## Al₄BAs₅ [Cm, #8]
r2SCAN results
lattice constant a: 6.757 Å
lattice constant b: 3.901 Å
lattice constant c: 16.20 Å

## InAlAsSb [P3m1, #156], neutral Sb-on-As antisite defect (Sb_{As}) (next to 4 In), pure-element reservoirs, 36-atom supercell
LDA results
remark: doubtful: it includes the strain energy of another functional's geometry
defect formation energy: 0.19 eV

## Nb₃S₂O₂ [Pm, #6]
PBE results
energy of formation: -1.50 eV per atom

## Ga4AlP5 [R3m]
LDA results
mean electron mass: 0.39 electron masses